Calculated properties

According to PBE0-D3(BJ)//ωB97X-D3(BJ), the gas-phase proton-transfer reaction HfI$_{4}$ + CH$_{3}$CH$_{2}$OH → Hf(CH$_{3}$CH$_{2}$O)I$_{3}$ + HI (remark: the same calculation in ωB97M-V missed its lab check on activation energies) has a ΔH‡ (298 K, singlet path, vs. separated reactants) of -4.3 kJ/mol.

At the ωB97M-V//ωB97X-D3(BJ) level, Co(tmeda)Cl$_{2}$ + OH → Co(CH$_{3}$N(CH$_{2}$)CH$_{2}$CH$_{2}$N(CH$_{3}$)CH$_{3}$)Cl$_{2}$ + H$_{2}$O (gas-phase abstraction) (tmeda: tetramethylethylenediamine) (remark: this method missed its lab check on activation energies; spin-contaminated; a far lower saddle may exist) shows a Δ‡H at 298 K (triplet PES, referenced to separated reactants) of -30.3 kJ/mol.